zinc-blende silver iodide; Meep, on r2SCAN with the gap of HSE06; ER of the wire-grid polarizer (WGP) at 193 nm 37.9 dB; wire-grid polarizer transmittance at 193 nm 21 %
Li2Ba6AgRe3N12 (P21/m); Meep, on r2SCAN with the gap of HSE06; ER of the wire-grid polarizer (WGP) at 193 nm 50.1 dB; wire-grid polarizer transmittance at 193 nm 27 %
SnFeCuLiS<sub>4</sub> (Pm); Meep, on r2SCAN; ER of the wire-grid polarizer (WGP) at 193 nm 31.0 dB; wire-grid polarizer transmittance at 193 nm 26 %
alpha-yttrium dicarbide; Meep, on r2SCAN; ER of the wire-grid polarizer (WGP) at 193 nm 17.6 dB; wire-grid polarizer transmittance at 193 nm 40 %
Ge<sub>3</sub>SiH<sub>4</sub> (P3m1); Meep, on r2SCAN+rVV10 with the gap of HSE06; ER of the wire-grid polarizer (WGP) at 193 nm 27.5 dB; wire-grid polarizer transmittance at 193 nm 28 %
Sc<sub>4</sub>NiN<sub>4</sub>H (I4/mmm); Meep, on r2SCAN; ER of the wire-grid polarizer (WGP) at 193 nm 34.9 dB; wire-grid polarizer transmittance at 193 nm 25 %
CaAgI3 (C2/m); Meep, on r2SCAN with the gap of HSE06; ER of the wire-grid polarizer (WGP) at 193 nm 39.2 dB; wire-grid polarizer transmittance at 193 nm 29 %
Th<sub>2</sub>PN<sub>2</sub>H (Cmcm); Meep, on r2SCAN+D4 with the gap of HSE06; ER of the wire-grid polarizer (WGP) at 193 nm 25.6 dB; wire-grid polarizer transmittance at 193 nm 28 %
Ta<sub>2</sub>ZrMg<sub>5</sub>N<sub>8</sub> (Cm); Meep, on r2SCAN with the gap of HSE06; ER of the wire-grid polarizer (WGP) at 193 nm 34.6 dB; wire-grid polarizer transmittance at 193 nm 20 %
Nb<sub>2</sub>TiCaBa<sub>4</sub>O<sub>12</sub> (P6<sub>3</sub>mc); Meep, on r2SCAN with the gap of HSE06; ER of the wire-grid polarizer (WGP) at 193 nm 31.0 dB; wire-grid polarizer transmittance at 193 nm 27 %
Sb2SiO5 (C2/c); Meep, on r2SCAN+rVV10 with the gap of HSE06; ER of the wire-grid polarizer (WGP) at 193 nm 29.1 dB; wire-grid polarizer transmittance at 193 nm 27 %
Sb<sub>2</sub>O<sub>2</sub>ClF (Pc); Meep, on r2SCAN+rVV10 with the gap of HSE06; ER of the wire-grid polarizer (WGP) at 193 nm 40.8 dB; wire-grid polarizer transmittance at 193 nm 26 %